| compound | space group | method | result |
|---|---|---|---|
| Y2Rh3Al | R-3m | DFT-r2SCAN | field gradient Vzz (Y) 4.52 ×10²¹ V/m²; field gradient's asymmetry (Y) 0.00; field gradient Vzz (Rh) 13.1 ×10²¹ V/m²; field gradient's asymmetry (Rh) 0.72; field gradient Vzz (Al) -2.75 ×10²¹ V/m²; field gradient's asymmetry (Al) 0.00 |
| K2Sc2HfTe6 | C2/m | r²SCAN+rVV10 | field gradient Vzz (K) -1.13 ×10²¹ V/m²; field gradient's asymmetry (K) 0.02; quadrupole coupling size (K) 1.64 MHz; highest NQR line (K) 0.822 MHz; field gradient Vzz (Sc) -0.71 ×10²¹ V/m²; field gradient's asymmetry (Sc) 0.18 |